Q: What does r2SCAN+rVV10 give for MgSb₂SiTe₆ (space group Pm) (without spin polarization)?
A: The calculated density is 5.48 g/cm^3, the cohesive energy is 2.96 eV atom⁻¹ and the DOS at the Fermi level is 0.057 per eV per atom.